Crystal & Space group & Case & Method & Remark & Isotropic hyperfine parameter a(⁶⁹Ga) [MHz] & Dipolar hyperfine coupling T(⁶⁹Ga) (A∥ = A$_{iso}$ + 2T) [MHz] \\
\hline
zinc-blende GaP & F-43m & Mg on Ga's site next to a vacancy of P, charge +1, spin 1/2, about C3v symmetry, nucleus: Ga with 4 P at 2.36 to 2.39 Å, 3.66 Å from the atom with the most spin, mean of 6 alike & PBEsol on HSE06 geometries & this charge is never the stable one; the isotropic part lacks core polarization & 27.0 & 1.77 \\
gallium nitride (GaN) & - & rhodium atom occupying a gallium lattice site (RhGa), charge -1, spin 3/2, about C3v symmetry, nucleus: Ga with 4 N at 1.93 to 1.95 Å, 6.38 Å from the atom with the most spin, mean of 6 alike & DFT-HSE06 & the isotropic part lacks core polarization & 2.06 & 0.15 \\
monoclinic Ga$_{2}$O$_{3}$ & - & lithium–zirconium defect pair (LiGa–ZrGa), charge +1, spin 1, on the Ga site with 4 O at a mean 1.84 Å and the Ga site with 6 O at a mean 2.00 Å, about C1 symmetry, nucleus: Ga with 6 O at 1.93 to 2.06 Å, 2.01 Å from the atom with the most spin & PBEsol on HSE06 geometries & the isotropic part lacks core polarization & -37.1 & -0.47 \\
gallium arsenide (GaAs) & - & tin atom occupying an arsenic lattice site (SnAs), charge 0, spin 1/2, about C1 symmetry, nucleus: Ga with 3 As at 2.45 to 2.46 Å and 1 Sn at 2.54 Å, 2.54 Å from the atom with the most spin & DD-PBE0 on HSE06 geometries & probably depends on the cell's size; sensitive to the k-mesh; rough, as it's sensitive to the k-mesh; the isotropic part lacks core polarization & -32.4 & -0.80 \\